Simulation summary

Formula; Symmetry; System; Method; Remark; Result
Pt(111) on a B-terminated TiB₂(0001) substrate; -; -; r2SCAN+rVV10; this method failed its lab check; work of adhesion (at most twice the metal's surface energy) 3.56 J/m²
SrMgSbF; P4/nmm; F on Sb's site, in the growth that favours it most; r2SCAN with HSE06 band edges; -; formation energy with Fermi level at valence band top (charge +2) 0.09 eV
ZrCo2Ga3; P6/mmm; -; r2SCAN with spin–orbit coupling; -; "magnetic anisotropy constant -0.51 MJ/m³; magnetic anisotropy energy -0.14 meV per magnetic atom"
tetragonal Sr₅Sn₂Bi; I4/mcm, #140; -; r2SCAN meta-GGA; -; "electrons per atom (filled shells, Bi 6p) 4.9; band centre from the valence band top (filled shells, Bi 6p) -2.02 eV"
tetragonal LuTaO₄; I4₁/a, #88; tungsten substituting for tantalum; r2SCAN with HSE06 band edges; -; "transition level above valence band (+1/0) 4.09 eV; transition level below conduction band (+1/0) 1.92 eV; transition level above valence band (0/-1) 4.67 eV; transition level below conduction band (0/-1) 1.34 eV"
cubic Zn₃MnSe₄; P4̄3m, #215; -; r2SCAN with spin–orbit coupling; -; "orbital moments (spins along c, Mn) 0.020 μB; orbital moments (spins along c, Se) 0.003 μB; orbital moments (spins along a, Mn) 0.019 μB; orbital moments (spins along a, Se) 0.003 μB"
tetragonal Ta₂Rh₂InSb; I4̄2d, #122; -; HSE06 with spin–orbit coupling; -; undoped Seebeck coefficient (600 K) -158 μV/K
monoclinic RbAuGeS₃; C2/m, #12; -; r2SCAN+rVV10; -; "field gradient Vzz (Au) -57.5 ×10²¹ V/m²; field gradient's asymmetry (Au) 0.02"
tetragonal MnNi₁₂Sn₃; P4/mmm, #123; -; r2SCAN with spin–orbit coupling; -; "magnetic anisotropy constant -0.045 MJ/m³; magnetic anisotropy energy -0.0092 meV per magnetic atom"
51R-SiC; R3m; electrons; r2SCAN with spin–orbit coupling; -; "Seebeck coefficient at 600 K (doping 1e+18 per cm³) -615 μV/K; Seebeck coefficient at 600 K (doping 1e+19 per cm³) -417 μV/K; Seebeck coefficient at 600 K (doping 1e+20 per cm³) -225 μV/K; Seebeck coefficient at 600 K (doping 1e+21 per cm³) -72 μV/K"
cubic ZnS(110) with a Bi₂Sn₂O₇(110) overlayer; -; -; r2SCAN+rVV10 with HSE06 band edges; this method missed its lab check; conduction offset (film less substrate) -1.12 eV
non-crystalline Si₃N₄; -; silver at an interstitial site, mean over sites, Fermi level at the valence band's top, against fcc Ag; r2SCAN meta-GGA; "the same calculation in HSE06 failed its lab check in oxides; a learned potential made the glass"; formation energy (charge +3) 1.63 eV
stannite Cu₂ZnSiTe₄; -; manganese substituting for zinc, in the growth that favours it most; r2SCAN+rVV10 with HSE06 band edges; -; "formation energy with Fermi level at valence band top (charge 0) 0.11 eV; formation energy with Fermi level at valence band top (charge -1) 1.39 eV"
tetragonal Ba₄PtAu; P4/mmm, #123; -; r2SCAN meta-GGA; -; "field gradient Vzz (Pt) -1.81 ×10²¹ V/m²; field gradient's asymmetry (Pt) 0.00"
tetragonal NaAlGe; P4/nmm, #129; -; r2SCAN meta-GGA; -; "longitudinal speed of sound 4.91 km/s; transverse speed of sound 2.88 km/s; Debye temperature 342 K"
monoclinic LiAlP₂S₆; C2/c, #15; -; r2SCAN+rVV10; -; "rms displacement along one axis at 298 K (Li) 0.168 Å; rms displacement along one axis at 298 K (Al) 0.105 Å; rms displacement along one axis at 298 K (P) 0.096 Å; rms displacement along one axis at 298 K (S) 0.110 Å"
Ta₃AlC₂ MAX phase; -; -; r2SCAN with spin–orbit coupling; The undoped crystal's own electrons and holes change the coefficient by 10 μV/K or more up to 10²⁰ per cm³ at 300 K, up to 10²¹ at 600 K and up to 10²¹ at 900 K, and the second set's often at heavier doping and lower temperature too. Those values, of which some even have their sign reversed, hang on the overlap, and on giving electrons and holes the same relaxation time. r2SCAN can close a real gap. HSE06 gives these bands no gap; "undoped Seebeck coefficient with scattering by density of states (300 K) -5 μV/K; undoped Seebeck coefficient with scattering by density of states (900 K) -8 μV/K"
WO3; P21/c; Y on W's site; r2SCAN with HSE06 band edges; -; "transition level above valence band (+2/0) 0.89 eV; transition level below conduction band (+2/0) 2.20 eV"
triclinic Cu₂InAlSe₂S₂; P1, #1; -; r2SCAN meta-GGA; -; "rms displacement at 298 K (S, a) 0.096 Å; rms displacement at 298 K (S, b) 0.096 Å; rms displacement at 298 K (S, c) 0.095 Å"
monoclinic VO₂Te; C2/m, #12; -; r2SCAN+U; -; daylight through a 10 nm film 44 %
orthorhombic RbCu₂TaTe₄; Ama2, #40; -; r2SCAN with spin–orbit coupling; The undoped crystal's own electrons and holes change the coefficient by 10 μV/K or more up to 10¹⁸ per cm³ at 900 K, and the second set's often at heavier doping and lower temperature too. Those values hang on the gap, and on giving electrons and holes the same relaxation time. r2SCAN usually makes a gap too narrow. HSE06 gives these bands a gap of 1.70 eV; undoped Seebeck coefficient with scattering by density of states (600 K) 951 μV/K
trigonal TiMo₂Se₄S₂; P3m1, #156; -; r2SCAN with spin–orbit coupling; The undoped crystal's own electrons and holes change the coefficient by 10 μV/K or more up to 10²⁰ per cm³ at 300 K, up to 10²⁰ at 600 K and up to 10²¹ at 900 K, and the second set's often at heavier doping and lower temperature too. Those values, of which some even have their sign reversed, hang on the overlap, and on giving electrons and holes the same relaxation time. r2SCAN can close a real gap. HSE06 gives these bands a gap of 0.05 eV; "undoped Seebeck coefficient (c, 300 K) -20 μV/K; undoped Seebeck coefficient (c, 600 K) 172 μV/K; undoped Seebeck coefficient (c, 900 K) 217 μV/K"
Ba5Bi2O10; Cc; interstitial Ba, in equilibrium with the phases into which the crystal would decompose; r2SCAN with HSE06 band edges; further charges may be stable; "formation energy with Fermi level at valence band top (charge +2) -0.98 eV; formation energy with Fermi level at valence band top (charge +1) 1.07 eV; formation energy with Fermi level at valence band top (charge 0) 2.82 eV"
monoclinic HgCdO₂; C2/m, #12; cadmium self-interstitial; r2SCAN with HSE06 band edges; "further charges may be stable; The perfect crystal gains by a distortion that a defect or a carrier set off in the larger supercell, so it is probably unstable at 0 K, and these numbers are for the undistorted form"; "zero phonon line (hole capture at charge +1) 1.24 eV; emission peak if radiative (hole capture at charge +1) 0.95 eV"
RbHgPdCl5; C2/c; -; r2SCAN+rVV10; -; "field gradient Vzz (Hg) -26.7 ×10²¹ V/m²; field gradient's asymmetry (Hg) 0.75"
rhombohedral LaAlO₃; R3̄c, #167; magnesium substituting for aluminum next to an aluminum vacancy; r2SCAN meta-GGA; "the host may rearrange around Mg_Al–v_Al(+2); the host may rearrange around Mg_Al–v_Al(0); a level of Mg_Al–v_Al may be missing"; transition level above valence band (+2/0) -0.14 eV
SrLaAu2; P4/mmm; -; r2SCAN meta-GGA; -; "quadrupole coupling size (Au) 72.4 MHz; highest NQR line (Au) 36.9 MHz"
GaAl3N4; Cm; interstitial N; r2SCAN with HSE06 band edges; -; transition level above valence band (+3/+2) 0.26 eV
orthorhombic BiInO₃; Pna2₁, #33; neutral indium vacancy, In-rich; r2SCAN meta-GGA; ends as Bi on In's site beside a vacancy of Bi; change of net moment 1 μB
Ca3Pt; Cmcm; -; r2SCAN+rVV10; -; "field gradient Vzz (Pt) 10.3 ×10²¹ V/m²; field gradient's asymmetry (Pt) 0.22"
Ag6AuBi; P4/mmm; -; r2SCAN meta-GGA; -; "field gradient Vzz (Au) 3.69 ×10²¹ V/m²; field gradient's asymmetry (Au) 0.00; quadrupole coupling size (Au) 48.9 MHz; highest NQR line (Au) 24.4 MHz"
rhombohedral Ba₆IrAgAu₂; R3, #146; -; r2SCAN meta-GGA; -; "field gradient Vzz (Ir) -0.58 ×10²¹ V/m²; field gradient's asymmetry (Ir) 0.00; quadrupole coupling size (Ir) 11.5 MHz; highest NQR line (Ir) 5.75 MHz"